With GGA-PBEsol, we obtain for YHg2Ga2 (I4/mmm) a density of states within about 0.2 eV of the Fermi energy of 0.226 states/eV per atom. With r²SCAN, we obtain for rhombohedral Hf2GaN (hafnium gallium nitride) (R3m) a density of states within about 0.2 eV of the Fermi energy of 0.323 states/eV per atom and an average v_F of 5.633 10⁵ m/s. Calculations on MnAu3Al (P21/m) with GGA-PBEsol yield a density of states within about 0.2 eV of the Fermi energy of 0.288 states/eV per atom, a spin polarization around the Fermi energy of -4.51 % and a largest single-site spin moment (m_max) of 3.824 Bohr magnetons. With GGA-PBEsol, we obtain for tetragonal Ce2Ir3PdSi4 (cerium iridium palladium silicide) (P-4m2) (at 5 GPa) (remark: doubtful: the average over energy may be far from the value at the Fermi level itself, and can even change the other way) a density of states within about 0.2 eV of the Fermi energy of 0.986 states/eV per atom.